First-principles data

At the PBE level, Sr₂NBr (R-3m, rhombohedral) shows a calculated minimum direct energy gap of 1.986 eV.
According to rigid-ion Morse (force field), Ruddlesden-Popper Sr₂TiO₄ (I4/mmm, tetragonal) (biaxial ε_∥ = +1%, (110) plane) has a strain energy of 2.192 meV atom⁻¹ and an average in-plane stress (tensile positive) of 2.488 GPa.